## YMg2ZnN3 [P63/mmc], temperature: 300
r²SCAN results
max. principal κ$_{L}$ (300 K, BTE, r2SCAN): 14.90 W/mK
average lattice thermal conductivity κ$_{L}$ at 300 K without isotope scattering (Boltzmann transport equation, r2SCAN): 13.20 W/mK
four-phonon scattering fraction for heat-carrying modes at 300 K from the Boltzmann transport equation with r2SCAN: 4 %
MFP below which phonons contribute 50% of κ$_{lat}$ at 300 K (r²SCAN, BTE): 43.3 nm